DFT results

substitutional N on an O site near the amorphous HfO2/amorphous In3GaZn2O8 interface, 0.5 Å into the amorphous In3GaZn2O8 from interface 1, at a site bonded to 1 Ga + 1 Hf + 1 Zn, Fermi level at the VBM of amorphous In3GaZn2O8, against N2 molecules and O2 molecules
functional: HISS
remark: one site in one model; not checked against measurements
E_form(q = +1): 3.34 eV
E_form(q = 0): 5.04 eV

Si on C's site near the interface of nitrided SiO2 on the polar faces of 4H-SiC, 3.1 Å into the 4H-SiC from interface 2, the C face, (000-1), of 4H-SiC against nitrided SiO2, at a site bonded to 4 Si, Fermi level at the VBM of 4H-SiC, against Si and graphite
functional: HSE06
remark: one site in one model; not converged with the cell's size; a broken-symmetry spin state; not checked against measurements
E_form(q = +2): 2.75 eV

interstitial O in amorphous Ga-Zn oxide (Ga:Zn = 1:2), at a site where it rests at charge 0 as a peroxide ion, with O bonded to Ga at 1.86 Å, Zn at 2.09 Å, and O bonded to Zn at 1.91 Å, Zn at 2.12 Å, Fermi level at the conduction band minimum, against ½O2
functional: DD-PBE0
remark: a learned potential made the glass; not checked against measurements, and a related check on crystals missed; one site in one model
E_form, charge state 0: 1.22 eV
E_form, charge state -2: -2.51 eV

N vacancy near the interface of a SiO2 layer on the polar faces of GaN, 3.2 Å into the GaN from interface 2, the N face, (000-1), of GaN against SiO2, at a site bonded to 4 Ga, Fermi level at the VBM of GaN, against N2 molecules
functional: HSE06
remark: one site in one model; not converged with the cell's size; not checked against measurements
E_form(q = +3): -0.91 eV
E_form(q = +2): 0.02 eV

SiH2Cl on Si-terminated IrSi(011) (cell axes b < a < c) pre-covered with 8.9 Cl/nm², in-plane cell area 1.57 nm²
functional: r²SCAN+rVV10//rev-vdW-DF2
remark: the same calculation in rev-vdW-DF2 missed its lab check on clean surfaces; the layer rearranges into a higher form than its reference, and a lower one may exist
reaction energy to form it from the gases SiH4, HCl and H2: -1.66 eV
E_ads − E_ads(clean surface), positive if weaker: 1.04 eV

CHOH adsorbed on Ru(0001) precovered with 2,4-dimethylpentadienyl at 1.3 per nm², 1.59 nm² cell, dmpd: 2,4-dimethylpentadienyl
functional: rev-vdW-DF2
remark: this method missed its lab check on clean surfaces; an adsorbed state may be short-lived
reaction energy to form it from the gases CH4, H2O and H2: 1.31 eV

atomic H adsorbed on Al-terminated RuAl(100) precovered with 2.5 acac per nm², 1.61 nm² cell, acac: acetylacetonate
functional: optB88-vdW//rev-vdW-DF2
remark: the same calculation in rev-vdW-DF2 missed its lab check on clean surfaces
ΔE_f (vs. H2(g)): -0.33 eV

Ga on As's site near the interface of pseudomorphic Al0.25Ga0.75As on GaAs(001), 0.9 Å into the GaAs from interface 1, at a site bonded to 4 Ga, Fermi level at the VBM of GaAs, against α-Ga and grey As
functional: HISS
remark: one site in one model; a hybrid's energy for a metal is a doubtful reference; not checked against measurements
E_form(q = -2): 4.27 eV

AlH(CH3) adsorbed on Al/Ir-terminated IrAl(110) precovered with 15.6 Ir per nm², 1.02 nm² cell
functional: RPBE//rev-vdW-DF2
remark: the same calculation in rev-vdW-DF2 missed its lab check on clean surfaces; a bond is so stretched that an adsorbate may be little more than its pieces; an adsorbed state may be short-lived
formation energy with respect to solid Al and gas-phase CH4: -1.81 eV
E_ads − E_ads(clean surface), positive if weaker: -0.37 eV

O vacancy near the interface of HfO2/SiO2 on Si(001) (model 2), 1.1 Å into the amorphous HfO2 from interface 3, the second interface of SiO2 with HfO2, at a site bonded to 2 Hf + 1 Si, Fermi level at the VBM of Si, against O2 molecules
functional: r²SCAN
remark: one site in one model; not checked against measurements
E_form(q = +1): 6.23 eV
E_form(q = 0): 5.66 eV

Al(CH2CHCH2)(C2H5) adspecies on the Al termination of NiAl(100)
functional: optB88-vdW//rev-vdW-DF2
remark: the same calculation in rev-vdW-DF2 missed its lab check; some starts fell apart, so it may be short-lived
formation energy w.r.t. Al(s) + CH4(g) + H2(g): 2.04 eV

near-interface oxygen vacancy in a-HfO2/a-Al2O3, at a depth of 3.0 Å in amorphous Al2O3 from interface 1, 3-fold coordinated by Al, E_F = E_VBM of a-HfO2, relative to molecular O2
functional: HSE06
remark: one site in one model; not converged with the cell's size; not checked against measurements
E_form(q = +1): 2.37 eV